Relaxed structures from a DFT study of these cases:
- bulk wurtzite AlN; stress-free
- bulk bcc V; stress-free
- a shorted capacitor of wurtzite AlN (0001) between V(111) electrodes; 8 cation planes thick, bcc V strained to fit the film, abrupt single-domain model

They can include metastable forms, forms that only their symmetry keeps from distorting, and reference structures, such as a clean host or a free molecule. Many lattices were held, and may come from another functional. Learned potentials proposed many of the starting structures, and made any amorphous part.

A periodic stack of film and electrode (56 Al, 56 N and 40 V atoms), relaxed in r2SCAN+rVV10 with its third lattice vector free:
152
Lattice="-1.5503 8.0558 0 -7.7517 2.6853 0 -3.0826 -0.8883 29.3654" pbc="T T T"
Al -1.509 2.739 0.015
Al -4.707 8.062 0.014
Al -9.266 10.686 0.018
N -7.746 8.059 1.745
N -4.65 2.681 1.787
N -6.199 5.381 1.79
N -3.086 5.372 1.789
N -7.725 2.662 1.885
N -1.533 2.719 1.884
N -4.678 8.054 1.883
Al -1.544 0.898 2.398
Al -6.184 3.592 2.403
Al -3.109 3.588 2.403
Al -1.534 6.238 2.412
Al -7.726 6.293 2.412
Al -4.642 6.255 2.403
Al -6.227 8.96 2.411
N -1.546 0.899 4.303
N -6.191 3.591 4.303
N -3.106 3.584 4.303
N -7.736 6.279 4.308
N -4.642 6.261 4.303
N -9.295 8.94 4.308
N -6.212 8.96 4.308
Al -7.746 2.687 4.878
Al -4.65 2.691 4.898
Al -1.545 2.691 4.879
Al -6.193 5.376 4.897
Al -3.096 5.37 4.897
Al -7.747 8.059 4.91
Al -4.65 8.06 4.877
N -7.747 2.688 6.784
N -4.648 2.689 6.795
N -1.547 2.691 6.784
N -6.199 5.374 6.792
N -3.097 5.374 6.793
N -7.748 8.06 6.802
N -4.65 8.06 6.781
Al -1.548 0.898 7.368
Al -6.2 3.584 7.378
Al -3.096 3.583 7.377
Al -7.75 6.268 7.379
Al -4.648 6.271 7.372
Al -9.3 8.957 7.379
Al -6.195 8.954 7.38
N -1.549 0.899 9.272
N -6.199 3.586 9.278
N -3.098 3.585 9.277
N -7.749 6.269 9.278
N -4.649 6.27 9.266
N -9.302 8.956 9.279
N -6.197 8.953 9.279
Al -7.75 2.692 9.862
Al -4.648 2.688 9.862
Al -9.3 5.374 9.861
Al -6.194 5.379 9.862
Al -3.105 5.378 9.862
Al -7.751 8.06 9.862
Al -4.646 8.053 9.862
N -7.747 2.693 11.763
N -4.647 2.687 11.762
N -9.299 5.374 11.761
N -6.187 5.384 11.76
N -3.112 5.379 11.76
N -4.644 8.046 11.76
N -7.752 8.06 11.763
Al -4.638 0.89 12.337
Al -1.554 0.896 12.342
Al -6.195 3.598 12.339
Al -3.098 3.592 12.341
Al -7.741 6.266 12.341
Al -9.312 8.952 12.338
Al -4.647 6.269 12.393
N -4.627 0.88 14.229
N -9.306 3.579 14.237
N -6.193 3.611 14.231
N -3.099 3.592 14.237
N -7.742 6.265 14.236
N -9.326 8.946 14.23
N -4.648 6.269 14.331
Al -7.736 2.689 14.781
Al -4.655 2.677 14.782
Al -9.3 5.374 14.786
Al -7.755 8.071 14.778
Al -6.219 5.381 14.899
Al -3.093 5.353 14.901
Al -4.632 8.074 14.899
N -4.669 2.628 16.639
N -7.689 2.7 16.638
N -7.789 8.104 16.634
N -9.3 5.372 16.665
N -3.026 0.04 16.855
N -3.102 5.292 16.856
N -6.265 5.419 16.856
Al -3.147 3.381 17.335
Al -9.105 3.64 17.331
Al -7.897 6.409 17.326
Al -4.717 0.877 17.359
Al -6.15 3.534 17.36
Al -4.647 6.27 17.413
Al -9.276 9.02 17.361
V -2.846 0.22 19.182
V -6.512 5.488 19.174
V -10.795 7.735 19.172
V -6.184 1.8 19.578
V -9.285 5.383 19.595
V -10.11 9.62 20.04
V -5.219 3.968 20.051
V -6.364 7.922 20.059
V -3.766 2.283 20.706
V -7.81 3.654 20.719
V -8.564 7.551 20.711
V -4.642 6.264 20.888
V -6.18 1.838 21.817
V -10.139 3.181 21.773
V -6.999 5.736 21.775
V -10.754 7.226 21.772
V -9.32 5.397 22.549
V -6.232 8.024 22.613
V -5.313 4.066 22.669
V -10.088 9.435 22.652
V -7.751 3.601 23.482
V -8.566 7.623 23.541
V -3.795 2.299 23.555
V -4.621 6.229 23.614
V -6.15 1.844 24.354
V -10.074 3.131 24.377
V -7.026 5.824 24.375
V -10.799 7.172 24.612
V -4.673 -0.002 24.911
V -8.478 1.365 25.276
V -5.385 4.06 25.279
V -9.297 5.358 25.295
V -7.725 3.575 26.009
V -3.556 2.386 26.599
V -4.645 5.948 26.599
V -8.771 7.793 26.577
V -5.973 2.067 26.902
V -9.921 2.825 26.911
V -7.28 5.86 26.91
V -4.619 0.009 27.234
N -10.858 5.376 28.612
N -4.612 5.407 28.613
N -9.257 8.038 28.607
N -9.313 2.715 28.741
N -6.176 2.651 28.735
N -7.689 5.398 28.74
N -4.625 0.008 29.07
Al -10.825 7.17 29.144
Al -7.761 1.762 29.229
Al -9.289 4.532 29.233
Al -6.128 4.469 29.233
